First-principles data

## Ni27Os2O30 (001) surface in P-1, no. 2, on: cation
r²SCAN+U results
energy of adsorption of CO at a metal or metalloid ion site: -3.59 eV